- Cl-for-Ni substitution at the (101) twin boundary of MnP-structure NiSi, 0.99 solute atoms per nm²: DFT (PBEsol) (remark: not checked against measurements; a lower structure may exist) energy of segregation from the same kind of site in bulk NiSi to the most stable site (negative if bound) -2.53 eV